Calculated properties

[rev-vdW-DF2] the transition state for diffusion of O into the Al-terminated Al3Ta(110) surface, the most weakly bound atom of an adsorbed layer of 10.0 O atoms/nm² (7 per cell), with the others left on the surface, between its most stable site up to 2.15 Å deep and that 2.15 to 5 Å deep: greatest distance moved by a host atom under the combined influence of the cell's O atoms = 1.34 Å, total host strain energy E_strain from all O atoms in the cell = 3.44 eV
[ωB97X-D3(BJ)] gaseous ZrCp(OH), name: (cyclopentadienyl)(hydroxo)zirconium: shortest centre–ligand Zr–C bond distance = 2.447 Å, largest Zr–C separation between centre and ligand = 2.551 Å, R_Zr–O = 1.951 Å, ∠(Cp_cent–Zr–O) = 174 deg
[PBE0-D3(BJ)//ωB97X-D3(BJ)] gaseous SiMe(NH2)3, name: triamino(methyl)silane (remark: not checked against measurements): first vertical ionization energy = 8.76 eV, IP_ad = 8.21 eV
[r2SCAN+rVV10] HfO2(001) (monoclinic, clean surface), surface O atom (bonded to 2 Hf, and to C of the adsorbate; 0.2 Å above the adsorbate-free surface's top heavy atom) beside intact adsorbed acetylacetone (enol), coverage 0.95 per nm² (remark: the surface is metastable, as it has a lower form; at best metastable, as a reacted form is lower; a bond of the surface opens): length of the O–Hf bond = 2.14 Å, interatomic distance of the O-C bond (substrate to adsorbate) = 1.43 Å
[one-shot HSE06 on r2SCAN+rVV10 orbitals and geometries] free-standing (001) slab of polar orthorhombic (Pca21) ZrO2 with 6 cation layers, polar axis c, with 1 × (O replaced by N on the positive face and O replaced by F on the negative face) per 27 Å² cell (remark: not checked against measurements; rough, as the bare film leaves this phase): energy change from the bare film (per pair of charges put on the faces, taking up HF and NH3 and giving off H2O, negative if favorable) = 1.895 eV
[r2SCAN+rVV10] clean Cu(111), reaction EtOH → C2H5O* + H* (by C-H scission; EtOH = ethanol), 0.88 nm² cell (remark: this method missed its lab check on barriers): energy barrier with respect to the adsorbed state = 1.34 eV, TS energy relative to separated reactants = 0.69 eV
[HSE06-D3(BJ)//r2SCAN+rVV10] clean Si(001)-2×1, with its top layer of Ge, reaction S (adatom) + Ge (top layer) → S (top layer) + Ge (adatom) (an adatom's exchange into the top layer), 2.36 nm² cell (remark: not checked against measurements): reaction energy (ΔE_rxn) = -0.38 eV
[ωB97X-V] transition state for the gas-phase silylation reaction MoCl4 + SiH2Cl2 → Mo(SiHCl2)Cl3 + HCl, triplet path: Mo-Cl distance (breaking bond) = 2.51 Å, Mo-Cl Mayer bond order (breaking bond) = 0.69, H-Si distance (breaking bond) = 1.86 Å, H-Si Mayer bond order (breaking bond) = 0.24, distance between the Mo and Si atoms of the bond being made = 2.70 Å, Mayer bond order of the forming Mo-Si bond = 0.66
[r2SCAN-D4/SMD//B3LYP-D4 with no outer waters] aqueous conversion of [In(HO2)(OH)(H2O)4]⁺ (octahedral, singlet, ligand bound by 1 O, protonated at O) to [In(H2O2)(OH)2(H2O)3]⁺ (octahedral, singlet, ligand bound by 1 OH, protonated at O and coordinated O), balanced by liquid water; ligand, in any protonation state: peroxide (remark: not checked against measurements): standard Gibbs energy change (ΔG°, 25 °C) = 9.7 kJ mol⁻¹
[HSE06] aluminum and tantalum co-doped Hf0.5Zr0.5O2, monoclinic P21/c polymorph, 6.25% and 6.25% of cation sites respectively, stress-free, one quasi-random Hf14Zr14Al2Ta2O64 cell: one third of the trace of the static dielectric tensor at fixed strain = 18.6, smallest eigenvalue of the static εr tensor at zero strain change = 15.8, intermediate principal value of the clamped static dielectric tensor = 19.2, highest principal static relative permittivity at constant strain = 20.8
[CCSD(T)-corrected RPA+rSE//r2SCAN+rVV10] SiCl4 on bare low-quartz SiO2(0001) with siloxane bridges, coverage 0.70 per nm², intact (remark: not checked against measurements): Ead (negative values indicate attraction to the surface) = -0.30 eV
[rev-vdW-DF2//r2SCAN+rVV10] fluorinated α-phase Al2O3(0001) with 15.3 F per square nanometre, reaction Al(C2H5)2* + F* + Zn(C2H5)2(g) → Al(C2H5)3* + ZnF(C2H5)(g) at a top Al atom (originally bonded to 3 O and 3 F), 1.37 nm² cell (remark: not checked against measurements): reaction energy for uptake of the ligand = 1.48 eV